Calculated properties

formula & case & theory & B-Si distance at the transition state (a bond that the reaction forms) [Å] & Cl-H distance at the transition state (a bond that the reaction forms) [Å] & Si-H distance at the transition state (a bond that the reaction breaks) [Å] & B-Cl distance at the transition state (a bond that the reaction breaks) [Å] & lower bound on the transition state's imaginary frequency [cm-1] \\
\hline
H-passivated Si(111) & reaction BCl3(g) + H* → BCl2* + HCl(g) (exchange with a surface group; the two bonds swap partners) at a surface Si atom, computational cell spanning 1.15 nm^2 & r2SCAN+rVV10 & 2.19 & 1.60 & 1.88 & 2.33 & 694 \\